{"formula": "Cs2GeCl5I", "sg": "I4mm, #107", "case": "+1.5% (110) biaxial strain", "xc": "BEEF-vdW", "calculated VBM–CBM gap [eV]": 1.07}
{"formula": "Rb2Ca2SbBi", "sg": "P4mm, #99", "case": "-1.5% uniaxial strain parallel to [100]", "xc": "r2SCAN meta-GGA", "c [angstrom]": 8.635, "D_calc [g/cc]": 3.862, "mean nearest-neighbour distance [angstrom]": 3.373, "min. Rb–1NN distance [angstrom]": 3.767, "d_max from Rb to its first coordination shell [angstrom]": 4.869, "average transverse strain [%]": 0.322}
{"formula": "CaPbCdO2Cl2", "sg": "Cm", "xc": "GGA-PBEsol", "static dielectric constant κ": 15.1}
{"formula": "Ag2PbCdCl6", "sg": "R3", "xc": "r2SCAN meta-GGA", "max. Γ phonon freq. (computed cell) [1/cm]": 245.8}
{"formula": "ScTiRh4Ge4", "sg": "Cmmm, #65", "xc": "DFT-LDA", "remark": "doubtful: it includes the strain energy of another functional's geometry", "formation energy [eV atom⁻¹]": -0.61}
{"formula": "KCd2AlS4", "sg": "I-42m, #121", "xc": "PET-OMat-S+D3(BJ) (machine-learned potential)", "bulk modulus K [GPa]": 41}
{"formula": "ordered Cd0.75Hg0.25Se0.25Te0.75", "sg": "R3m, #160", "xc": "HSE06 hybrid DFT", "volume [Å³/atom]": 33.7}
{"formula": "RbKAuAs", "sg": "P21/m, #11", "xc": "GGA-PBEsol", "volume [Å³/atom]": 30.3}
{"formula": "Al3BP3As", "sg": "Pmm2, #25", "case": "+1.5% biaxial strain parallel to (001), zero out-of-plane strain", "xc": "r2SCAN meta-GGA", "remark": "doubtful", "static dielectric constant κ": 10.4}
{"formula": "PbZn4S2Se3", "sg": "R3m", "case": "on the lattice of HgZn4S2Se3", "xc": "SG4", "calculated VBM–CBM gap [eV]": 0.99}
{"formula": "ZrRuAl2", "sg": "F-43m", "xc": "DFT-LDA", "volume [Å³/atom]": 15.3}
{"formula": "NiCo5", "sg": "P2/m, #10", "xc": "r2SCAN meta-GGA", "D_calc [g/cc]": 9.129, "mean nearest-neighbour distance [angstrom]": 2.466, "cell parameter a [angstrom]": 4.297, "unit-cell edge length b [angstrom]": 2.467, "c [angstrom]": 6.063, "angle between the a and c axes of the conventional cell [degrees]": 90.16}